Simulation summary

Task: estimate the transition-state theory on r2SCAN+rVV10 (no better than guessing on published processes) result for the initial uptake of MoO2Cl2 after the inhibitor (dimethylamino)trimethylsilane (100 Pa; a full layer wherever it stays) on clean (0001) surface of cobalt in comparison with amorphous HfO2 bearing 6.7 OH per square nanometer (10 Pa precursor partial pressure) (remark: this method missed its lab check on sticking probabilities; first steps on ideal surfaces, not a film's selectivity; one patch of a glass that a learned potential made; this approach missed its lab check on selectivity; uptake on Co(0001) is rough).
Answer: log10[uptake rate on Co(0001) / uptake rate on HfO2] at 250 °C 2.0